Calculated properties

SrS [Pm-3m], holes by r2SCAN + SOC => Seebeck coefficient (1e+18 cm⁻³ doping, 300 K) 534 μV/K, Seebeck coefficient (1e+19 cm⁻³ doping, 300 K) 338 μV/K, Seebeck coefficient (1e+20 cm⁻³ doping, 300 K) 156 μV/K, Seebeck coefficient (1e+21 cm⁻³ doping, 300 K) 47 μV/K
Zr2InC MAX phase [P63/mmc], holes by r2SCAN + SOC (remark: The undoped crystal's own electrons and holes change the coefficient by 10 μV/K or more up to 10²¹ per cm³ at 300 K, up to 10²¹ at 600 K and up to 10²¹ at 900 K, and the second set's often at heavier doping and lower temperature too. Those values hang on the overlap, and on giving electrons and holes the same relaxation time. r2SCAN can close a real gap. HSE06 gives these bands no gap) => Seebeck coefficient (1e+18 cm⁻³ doping, 300 K) 3 μV/K, Seebeck coefficient (1e+19 cm⁻³ doping, 300 K) 3 μV/K, Seebeck coefficient (1e+20 cm⁻³ doping, 300 K) 3 μV/K, Seebeck coefficient (1e+21 cm⁻³ doping, 300 K) 5 μV/K